Simulation summary

We ran HSE06 ΔSCF on r2SCAN+rVV10 geometries on an O atom (in C3H7Cl2HfO; bonded to C and Hf) of the adsorbed product of the step O-HfCl3* + iPrOH → O-HfCl2(OiPr)* + HCl (earlier: HfCl4 binds at O-H and loses Cl as HCl) on (101)-oriented α-cristobalite SiO2 with a single-silanol surface concentration of 4.9 × 10¹⁴ cm⁻² (adsorbed at a surface density of 0.61 × 10¹⁴ per cm²) (remark: its lab check passed, but had no case like this; the product may have lower forms) and found that its core-level O 1s binding energy (from the vacuum level of the adsorbate-free surface, calibrated to one measured line) is 536.95 eV and its core-level O 1s binding-energy shift (relative to the substrate's own line) is -1.00 eV.